{"compound": "AlN(101̄0) surface with every topmost Al capped by one OH and every topmost N by one H", "system": "Mo atom (bonded to 2 O and 2 Cl, and to 2 O of the surface) of intact adsorbed MoO2Cl2, coverage 1.08 × 10¹⁴ cm⁻²", "method": "r2SCAN ΔSCF on r2SCAN+rVV10 geometries", "remark": "not checked against measurements; the surface is metastable, as it has a lower form; less sure for a transition metal in a compound", "initial-state Mo 3d5/2 binding-energy shift vs. Mo bound to 2 O and 2 Cl in MoO₂Cl₂(g) [eV]": -1.04}